{"compound": "orthorhombic Ta7NbPt2", "space_group": "Amm2", "method": "DFT (PBEsol)", "speed of sound (longitudinal, polycrystalline) [km/s]": 4.167, "transverse acoustic velocity vT in polycrystalline form [km/s]": 1.814, "ΘD (elastic) [K]": 236.9}